DFT results

crystal, symmetry, case, theory, remark, result, experiment
wurtzite CdSe, -, -, Stillinger-Weber (force field), -, bulk modulus B0 54 GPa, bulk modulus 53.2 GPa (ultrasonics)
TaNb5P6, "Imm2, orthorhombic", "(010) surface plane, film 15.1 angstroms in thickness", DFT-PBEsol, -, electronic DOS in a window of about ±0.2 eV centered on the Fermi energy 0.428 states/eV per atom, -
TaNb2C3, Immm, -, DFT-PBEsol, -, electronic DOS in a window of about ±0.2 eV centered on the Fermi energy 0.329 states/eV per atom, -
V2HfMoO8, "Cmmm, orthorhombic", "nickel on the vanadium site, substitution level 1/4", DFT-PBE, -, spin polarization ratio near the Fermi energy 49.05 %; maximum local spin moment 1.294 Bohr magnetons, -
In5GaTe6, -, free-standing 2D crystal, DFT-PBE, doubtful: it includes the strain energy of another functional's geometry, ΔE_mix vs. isostructural 2D GaTe and 2D InTe 5.384 meV atom⁻¹, -
ordered Ge0.5Si0.5O2, "Pmn2_1, orthorhombic", "(010) surface plane, film 8.7 angstroms in thickness", rigid-ion Morse (force field), -, γ_surf 2.1 J/m², -
Cd6SSe3Te2, "P3m1, trigonal", "phosphorus on the tellurium site (site 2 of 2), substitution level 1/6", AM05, doubtful, total spin moment per cell 0.008 Bohr magnetons; maximum local spin moment 0.002 Bohr magnetons, -
In2Al2N3As, "Cm, monoclinic", "(010) surface plane, film 7.0 angstroms in thickness", DFT (LDA), -, theoretical Eg 0.9 eV, -
LaAc3, -, "(111)-cut slab, about 9 Å thick, with yttrium in place of the outermost actinium", DFT-PBEsol, -, electron work function 3.3 eV, -
SiGe2N4, P21/m, -, SevenNet-0 (machine-learned potential), -, E_f -0.5 eV per atom, -
ScTaO4, "I-4m2, tetragonal", -, DFT-PBEsol, -, E_f -3.2 eV per atom, -
ordered In0.25Al0.75As, "I4/mmm, tetragonal", -, PBE+D3(BJ), -, electronic DOS in a window of about ±0.4 eV centered on the Fermi energy 0.405 states/eV per atom, -
MgAg2Al, "Fm-3m, cubic", -, rev-vdW-DF2, -, electronic DOS in a window of about ±0.2 eV centered on the Fermi energy 0.211 states/eV per atom; mean Fermi speed 13.26 10⁵ m/s, -
Al2NP, "P3m1, trigonal", "(11-20) surface plane, film 7.0 angstroms in thickness", HSEsol, -, theoretical Eg (direct) 2.338 eV, -
CGeSi6, "P3m1, trigonal", "aluminum on the germanium site, substitution level 1/4", DFT-PBEsol, -, electronic DOS in a window of about ±0.4 eV centered on the Fermi energy 0.139 states/eV per atom, -
VCoSi, "F-43m, cubic", "neutral antisite vanadium on the cobalt sublattice, vs. pure elements, 24 atoms/cell", WC, doubtful: it includes the strain energy of another functional's geometry, formation energy 4.2 eV, -
Mg4GeSiO8, "P3m1, trigonal", "neutral magnesium vacancy defect (site 2 of 2), vs. pure elements, 28 atoms/cell", MACE-MPA-0 (machine-learned potential), -, formation energy 9.2 eV, -
TiSiO4, "P2, monoclinic", -, DFT (r2SCAN), doubtful: it includes the strain energy of another functional's geometry, E_f -3.1 eV per atom, -
PtPdNi2Si2Ge2, "Pm, monoclinic", -, DFT-PBEsol, -, mean separation ⟨d⟩ between germanium and its 6 closest neighbors 2.462 Å; mean separation ⟨d⟩ between silicon and its 6 closest neighbors 2.453 Å, -
CuInSSe, Cc, "(010) surface, 12.1 Å film", PET-OMat-S (machine-learned potential), -, γ_surf 0.3 J/m², -
MgO, -, "(110) surface plane, film 9.0 angstroms in thickness", PET-OMAD-S (machine-learned potential), -, γ_surf 2.3 J/m², "MgO (Fm-3m): mean surface energy 1 J/m² (298 K, in vacuum or inert gas)"
t-Te, -, "(10-11) surface plane, film 9.5 angstroms in thickness", DFT-PBE, -, electron affinity (EA) 4.4 eV, Te (P3121): electron affinity 4.6 eV
Hf6C5, "C2/m, monoclinic", "(110) surface plane, film 9.4 angstroms in thickness", DFT-PBE, -, avg. NN distance rNN 2.184 Å; slab thickness between the outermost nuclei 8.344 Å; shortest interatomic distance 2.103 Å, -
Cs4SnGeI7Cl5, "P1, triclinic", -, DFT (r2SCAN), -, mean nearest-neighbour distance of I 2.818 Å, -